Simulation summary

At the GGA-PBEsol level, one Re adatom on O/W(110) (θ_O = 0.5 ML, 2×1 order, O in threefold hollows) (adsorbate–surface reactions permitted) (remark: the same calculation in r2SCAN+rVV10 missed its lab check; it reacts with the surface, and a lower structure may well be missing) shows a binding energy against the free atom (positive if bound) of 5.71 eV.
At the HSE06+D3(BJ)//r2SCAN+rVV10 level, a single Al adatom on β-Si3N4(10-10) with 4.5 NH2 and 4.5 NH per nm² (prior to any reaction with the substrate) (remark: the same calculation in r2SCAN+rVV10 missed its lab check; may include a change of the surface itself) shows a binding energy against the free atom (positive if bound) of 1.34 eV.
At the HSE06+D3(BJ)//r2SCAN+rVV10 level, a single W adatom on bare Ge(100), with buckled dimers (p(2×2)) (including any reaction with the surface) (remark: the same calculation in r2SCAN+rVV10 missed its lab check; may include a change of the surface itself; an atom lies within the surface; it reacts with the surface, and a lower structure may well be missing) shows a binding energy against the free atom (positive if bound) of 6.23 eV.
At the HSE06+D3(BJ)//r2SCAN+rVV10 level, a single W adatom on bare Si0.5Ge0.5(100), with buckled dimers (p(2×2)) (adsorbate–surface reactions permitted) (remark: the same calculation in r2SCAN+rVV10 missed its lab check; may include a change of the surface itself; it reacts with the surface, and a lower structure may well be missing) shows a binding energy against the free atom (positive if bound) of 5.25 eV.
At the r2SCAN+rVV10 level, a single Sb adatom on monolayer MoSe₂ (prior to any reaction with the substrate) (remark: this method missed its lab check) shows a binding energy against the free atom (positive if bound) of 0.27 eV.
At the r2SCAN+rVV10 level, a single Sb adatom on bare NiAl(110) (unreacted with the surface) (remark: this method missed its lab check) shows a binding energy against the free atom (positive if bound) of 3.72 eV.
At the rev-vdW-DF2 level, one palladium atom adsorbed on a 1T-phase HfS₂ monolayer (prior to any reaction with the substrate) (remark: the same calculation in r2SCAN+rVV10 missed its lab check) shows a binding energy against the free atom (positive if bound) of 3.40 eV.